Computed values

ωB97X-D3(BJ) run on gaseous IrI, name: iridium monoiodide finished: internuclear separation R(Ir–I) = 2.461 Å